barium rhodate (BaRhO3) (Pm-3m) / DFT (r2SCAN) / net magnetic moment 0.29 μB per atom